DFT results

Calculations on an O atom (bonded to 4 In; 3.11 Å from the defect) at interstitial H (charge -1; as H on metal; nearest metals In at 1.8 Å, In at 2.1 Å, In at 2.3 Å, In at 2.8 Å and In at 3.5 Å) in indium gallium oxide (amorphous, 3 In per 1 Ga) with r2SCAN meta-GGA (remark: not checked against measurements; a learned potential made the glass; usually not the lowest form at this charge; without the cell's charged background, about 0.2 eV higher per unit of positive charge; with the core hole its sign may differ) yield an initial-state O 1s core-level binding energy shift relative to the O average in the defect-free film of 0.18 eV and an initial-state contribution to the O 1s binding energy shift, referenced to the same atom with no defect present of -0.10 eV. With PBEsol ΔSCF on r2SCAN+rVV10 geometries, we obtain for a surface Ti atom (bonded to 5 O and H; 1.7 Å below the adsorbate-free surface's top heavy atom) beside intact adsorbed SiH2Cl2 on hydroxylated anatase TiO2(001), with 4.7 terminal OH per nm² (coverage 0.78 per nm²) (remark: its lab check passed, but had no case like this; the real surface's full reconstruction is left out; partly dissociated, with a bond stretched by over 18%; its calibration, in a metal, may not carry over; less sure for a transition metal in a compound) a Ti 2p3/2 binding energy (referenced to the vacuum level of the adsorbate-free surface, calibrated to one measured line) of 463.08 eV. Calculations on an In atom (with a share of the trapped electrons; neighbours O at 2.15, 2.23, 2.23 and 2.33 Å; nearest metal Zn at 2.97 Å; 1.74 Å from the defect) at an O vacancy (charge 0; the missing O was bonded to 1 In, 1 Ga and 2 Zn; nearest metals In at 1.7 Å, Zn at 1.9 Å, Zn at 2.2 Å, Ga at 2.6 Å and In at 3.6 Å) in amorphous multicomponent oxide with In, Ga and Zn cations in a mole ratio of 3:2:1 with LAK on r2SCAN geometries (remark: such values missed their lab check, which had only other elements; a learned potential made the glass; includes a lasting rearrangement of the glass) yield a ¹¹⁵In quadrupolar coupling constant C_Q of -196 MHz and a quadrupolar asymmetry of 0.19. With r2SCAN meta-GGA, we obtain for an extra W atom in hydrogenated amorphous carbon (a-C:H) with 36% H (mean over cells' lowest sites) (remark: not checked against measurements; the glass is a bond-switching model; an electronic state is unsure; inside a band) a (2+/+) level relative to the valence band maximum of -1.13 eV. Calculations on yttrium and hydrogen co-doped monoclinic ZrO2 (P21/c) with cation-site and anion-site dopant fractions of 3.12% and 1.56% respectively (stress-free, one quasi-random Zr31YO63H cell) with r2SCAN+rVV10 yield a CN_eff(Y) of 6.9, a mean bond length at Y sites of 2.244 angstrom, a CN_eff(Zr) of 6.7, a mean bond length at Zr sites of 2.142 angstrom, a CN_eff(O) of 3.4 and a mean bond length at O sites of 2.145 angstrom. With HSE06+D3(BJ), we obtain for an O dangling bond (backed by three Hf) with Cl in place of the O near the interface of amorphous HfO2 on monolayer WS2 (1.9 Å into the amorphous HfO2 from interface 1) (remark: one site in one model; shallow levels aren't counted) an energetically favored charge state across the whole bandgap of monolayer (ML) WS2 of 0.00 e. With RPBE//rev-vdW-DF2, we obtain for the reaction Al(N(CH3)2)2(Cp)* → Al(N(CH3)2)(Cp)* + N(CH3)2* on Al/Cu-terminated θ-CuAl2(101) (remark: this method puts whole depositions too far uphill; the surface itself rearranges) an energy of reaction with all species adsorbed separately of -0.50 eV. Calculations on MoH2Cp2 adsorbed on Si-terminated tetragonal MoSi2(112) precovered with 6.1 Cl per nm² (1.65 nm² cell) with r2SCAN+rVV10//rev-vdW-DF2 (remark: the same calculation in rev-vdW-DF2 missed its lab check on clean surfaces; the surface itself rearranges; includes a transfer of charge that depends on the cell, and is probably overstated; the search may have missed a lower arrangement of the layer; may include a further rebuilding of the surface) yield a binding energy to the surface (negative if bound) of -1.03 eV.